First-principles data

| formula | symmetry | system | theory | remark | ω_max(Γ) [1/cm] |
|---|---|---|---|---|---|
| Ag5FI4 | I4/mmm | - | GFN1-xTB (tight binding) | without LO-TO splitting | 169 |
| Pd12Cr | Im-3 | - | r2SCAN | not the ground state; without LO-TO splitting | 229 |
| C12H16NiO2S8 | P-1 | external pressure of 2 GPa | HSE06+D3(BJ) | without LO-TO splitting | 3170 |
| Zr2Co2Ag | P4/mbm | - | PBEsol | without LO-TO splitting | 229 |